Compound  Symmetry  Case  Theory  Remark  Surface energy [J/m²]  expt.
Ti4V2Ga2Ge4C3  C2/c  (001) surface  DFT (r2SCAN)  -  1.45  -
Hf2C  R-3m  (10-14) surface  DFT (r2SCAN)  -  1.97  -
α-Zr  P63/mmc  (10-10) surface  DFT (r2SCAN)  -  1.82  Zr (α (hcp), P63/mmc): mean surface energy = 1.9 J/m²
Tl3KF4  P4/nmm  (112) facet  r²SCAN+rVV10  -  0.29  -
BiGeSe2I  C2/m  (100) facet  r²SCAN+D4  -  0.21  -
WSnO4  P2_13  (201) facet  DFT (PBEsol)  -  0.23  -
CdMgSiS4  I-4  (121) facet  r²SCAN+rVV10  -  0.57  -
K4BaC2N4S  I4/mmm  (001) facet  DFT (r2SCAN)  perhaps lowered by a distortion  0.22  -
Li4Cu2AsP  Pmn21  (111) surface  DFT (r2SCAN)  -  0.61  -
Ga2CoN3  P-4m2  (116) facet  DFT (r2SCAN)  -  1.78  -
MoC  P4_2mc  (103) facet  DFT (r2SCAN)  -  3.52  -
Ba8SnO6  I4/mmm  (001) surface  DFT (r2SCAN)  -  0.33  -